With a tunnelling model on HSE06 with spin–orbit coupling, we obtain for As for Si in plane 5 (site 1, with 4 Si as neighbours) at a contact of amorphous Ti0.50Si0.50 on Si, wide sample 1 a log₁₀ of the contact resistance-area product in Ω·cm² of -9.47.